First-principles data

With LAK on r2SCAN geometries, we obtain for an In atom (neighbours O at 2.07, 2.08, 2.15 and 2.17 Å; nearest metal Zn at 2.91 Å; 4.4 Å from the defect) at an O vacancy (charge +1; the missing O was bonded to 2 In and 1 Ga; nearest metals In at 2.0 Å, In at 2.1 Å, Ga at 2.3 Å, Ga at 3.5 Å and In at 3.8 Å) in InGaZnO$_{4}$ (amorphous, quench rate = 270 K/ps) (remark: not checked against measurements; a learned potential made the glass; the isotropic part lacks core polarization; this form is never the stable one in HSE06) a ¹¹⁵In Fermi contact hyperfine coupling of 161 MHz, a ¹¹⁵In A-tensor principal value (smallest by absolute value) of 158 MHz, a ¹¹⁵In A-tensor principal value (middle by absolute value) of 159 MHz and an A$_{max}$(¹¹⁵In) (hyperfine principal value of largest magnitude) of 166 MHz.